DFT results

r²SCAN predicts that Cu3P11 (No. 8) has a B/G of 1.34, a longitudinal wave speed c_L of 6.46 km/s, a transverse wave speed c_T of 3.95 km/s, a mean sound velocity v_m of 4.36 km/s, a Debye temperature of 495 K and a minimum lattice contribution to the thermal conductivity of 1.2 W/m·K. r²SCAN gives Mg6HfO8 (No. 225) a B/G of 1.38, a longitudinal wave speed c_L of 7.53 km/s, a transverse wave speed c_T of 4.57 km/s, a mean sound velocity v_m of 5.05 km/s, a Debye temperature of 687 K and a minimum lattice contribution to the thermal conductivity of 1.9 W/m·K. r²SCAN predicts that Ca2UO5 (No. 14) has a B/G of 2.75, a longitudinal wave speed c_L of 5.10 km/s, a transverse wave speed c_T of 2.52 km/s, a mean sound velocity v_m of 2.83 km/s, a Debye temperature of 345 K and a minimum lattice contribution to the thermal conductivity of 0.95 W/m·K. r²SCAN gives BaSrYSbO6 (F-43m) a B/G of 2.04, a longitudinal wave speed c_L of 6.24 km/s, a transverse wave speed c_T of 3.40 km/s, a mean sound velocity v_m of 3.79 km/s, a Debye temperature of 461 K and a minimum lattice contribution to the thermal conductivity of 1.2 W/m·K. r²SCAN+rVV10 gives Sr8P5Se (No. 82) (remark: metallic, and in good metals electrons carry most of the heat) a B/G of 1.69, a longitudinal wave speed c_L of 4.49 km/s, a transverse wave speed c_T of 2.58 km/s, a mean sound velocity v_m of 2.87 km/s, a Debye temperature of 281 K and a minimum lattice contribution to the thermal conductivity of 0.58 W/m·K. r²SCAN+rVV10 predicts that Tl3OCl (No. 194) has a B/G of 3.87, a longitudinal wave speed c_L of 2.19 km/s, a transverse wave speed c_T of 0.96 km/s, a mean sound velocity v_m of 1.08 km/s, a Debye temperature of 110 K and a minimum lattice contribution to the thermal conductivity of 0.26 W/m·K. r²SCAN predicts that AgAsS2 (R-3) has a B/G of 2.38, a longitudinal wave speed c_L of 3.30 km/s, a transverse wave speed c_T of 1.71 km/s, a mean sound velocity v_m of 1.92 km/s, a Debye temperature of 203 K and a minimum lattice contribution to the thermal conductivity of 0.47 W/m·K. r²SCAN gives W3Mo (No. 166) (remark: metallic, and in good metals electrons carry most of the heat) a B/G of 2.03, a longitudinal wave speed c_L of 5.50 km/s, a transverse wave speed c_T of 3.00 km/s, a mean sound velocity v_m of 3.34 km/s, a Debye temperature of 396 K and a minimum lattice contribution to the thermal conductivity of 1.0 W/m·K. r²SCAN+U gives MnTi2O5 (Cmcm) a B/G of 2.71, a longitudinal wave speed c_L of 8.13 km/s, a transverse wave speed c_T of 4.04 km/s, a mean sound velocity v_m of 4.54 km/s, a Debye temperature of 592 K and a minimum lattice contribution to the thermal conductivity of 1.7 W/m·K. r²SCAN+rVV10 gives Ag3NbSe2S2 (No. 35) a B/G of 2.36, a longitudinal wave speed c_L of 2.91 km/s, a transverse wave speed c_T of 1.51 km/s, a mean sound velocity v_m of 1.69 km/s, a Debye temperature of 167 K and a minimum lattice contribution to the thermal conductivity of 0.36 W/m·K. r²SCAN predicts that KErO2 (No. 166) has a B/G of 1.61, a longitudinal wave speed c_L of 5.21 km/s, a transverse wave speed c_T of 3.04 km/s, a mean sound velocity v_m of 3.37 km/s, a Debye temperature of 402 K and a minimum lattice contribution to the thermal conductivity of 1.0 W/m·K. r²SCAN predicts that V11Al (Immm) (remark: metallic, and in good metals electrons carry most of the heat) has a B/G of 3.12, a longitudinal wave speed c_L of 5.85 km/s, a transverse wave speed c_T of 2.77 km/s, a mean sound velocity v_m of 3.12 km/s, a Debye temperature of 388 K and a minimum lattice contribution to the thermal conductivity of 1.1 W/m·K. r²SCAN predicts that ScNi5 (F-43m) (remark: metallic, and in good metals electrons carry most of the heat) has a B/G of 2.01, a longitudinal wave speed c_L of 6.15 km/s, a transverse wave speed c_T of 3.36 km/s, a mean sound velocity v_m of 3.75 km/s, a Debye temperature of 485 K and a minimum lattice contribution to the thermal conductivity of 1.4 W/m·K. r²SCAN predicts that SrCa2Si3O9 (No. 2) has a B/G of 1.75, a longitudinal wave speed c_L of 6.57 km/s, a transverse wave speed c_T of 3.75 km/s, a mean sound velocity v_m of 4.16 km/s, a Debye temperature of 530 K and a minimum lattice contribution to the thermal conductivity of 1.4 W/m·K. r²SCAN gives ZrNbGa6 (No. 123) (remark: metallic, and in good metals electrons carry most of the heat) a B/G of 1.29, a longitudinal wave speed c_L of 5.70 km/s, a transverse wave speed c_T of 3.52 km/s, a mean sound velocity v_m of 3.88 km/s, a Debye temperature of 455 K and a minimum lattice contribution to the thermal conductivity of 1.1 W/m·K. r²SCAN+U gives Y2Mn2O7 (No. 227) a B/G of 1.70, a longitudinal wave speed c_L of 8.20 km/s, a transverse wave speed c_T of 4.71 km/s, a mean sound velocity v_m of 5.24 km/s, a Debye temperature of 699 K and a minimum lattice contribution to the thermal conductivity of 2.0 W/m·K.